First-principles data

formula & case & theory & Cu–Cu distance across the most strained bond at the point of maximum stress [Å] & largest empty-sphere radius at the maximum stress, measured to nuclear centres [Å] & largest lateral slip between neighbouring atoms at the highest stress [Å] \\
\hline
the Σ51 (117)[1-10] symmetric tilt grain boundary in fcc Cu & pulled along its normal at 0 K with the lateral lattice held, 48-site bicrystal 2.5 Å across at its narrowest with boundaries 12 Å apart, 450 eV cutoff, strain counted from the clean bicrystal's length & r2SCAN & 3.90 & 2.2 & 0.9 \\